formula  case  functional  Br–Al internuclear separation for the bond holding it to the surface before the recoil is applied [Å]  Bader effective charge of the struck bromine atom before momentum transfer [e]  pre-recoil average Bader net charge of the aluminum atoms bonded to it [e]
pristine Al(111) after an uptake of 1.2 Br atoms nm⁻²  recoil ejection of Br from the surface, kick along the outward normal to the Br atom, which has 1 Br-Al bond to the surface and is outermost, 0.83 nm² cell at 0 K  r²SCAN  2.37  -0.78  0.74